Q: What does LDA (VWN) give for Mg2LaAs2 (P-3m1) (+1.5% biaxial strain in the (0001) plane)?
A: The DOS near EF (about ±0.2 eV) is 0.426 states/eV per atom.

Task: estimate the BLYP+SOC result for Ti2FeCo (P4/mmm).
Answer: DOS near EF (about ±0.2 eV) 0.843 states/eV per atom, largest on-site spin moment 0.625 μ_B and largest orbital moment magnitude on any atom 0.024 μ_B

Task: estimate the r2SCAN meta-GGA result for LaRhAuGa₂ (No. 129).
Answer: DOS near EF (about ±0.2 eV) 0.736 states/eV per atom

Q: What does vdW-DF-cx give for Ga₅As₂Sb₃ (No. 160)?
A: The DOS near EF (about ±0.2 eV) is 0.036 states/eV per atom.

Q: What does DFT (PBEsol) give for Zr₃PbC (No. 63) (+0.8% equibiaxial strain in (010))?
A: The DOS near EF (about ±0.2 eV) is 0.502 states/eV per atom, the strain energy per atom is 1.466 meV per atom and the mean in-plane normal stress in the tension-positive convention is 1.520 GPa.

Task: estimate the vdW-DF-cx result for PdCo₂Ge₂ (No. 127).
Answer: DOS near EF (about ±0.2 eV) 0.583 states/eV per atom

Task: estimate the HLE17 result for NiAs-type niobium monosulfide ([11̄00] axis strained by +3%, remaining dimensions unchanged).
Answer: DOS near EF (about ±0.2 eV) 0.756 states/eV per atom and average electron speed at the Fermi level 4.791 10⁵ m/s

Q: What does BEEF-vdW give for Nb₅Te₄ (No. 87)?
A: The DOS near EF (about ±0.2 eV) is 0.626 states/eV per atom.

Task: estimate the DFT (PBEsol) result for ScTi₂BiO₆ (No. 107).
Answer: DOS near EF (about ±0.2 eV) 0.367 states/eV per atom, spin polarization near the Fermi level -6.65 % and largest on-site spin moment 0.674 μ_B

Task: estimate the DFT (PBEsol) result for Pd₈TeSe (No. 5) ((001)-plane biaxial strain: +2%, cell clamped out of plane).
Answer: DOS near EF (about ±0.2 eV) 0.714 states/eV per atom, strain energy per atom 12.51 meV per atom and mean in-plane normal stress in the tension-positive convention 6.003 GPa

Task: estimate the r2SCAN+rVV10 result for NbMoAl₆ (No. 123).
Answer: DOS near EF (about ±0.2 eV) 0.414 states/eV per atom

Task: estimate the r2SCAN meta-GGA result for Ti₄InGa (No. 12) (remark: doubtful: the average over energy may be far from the value at the Fermi level itself, and can even change the other way).
Answer: DOS near EF (about ±0.2 eV) 0.753 states/eV per atom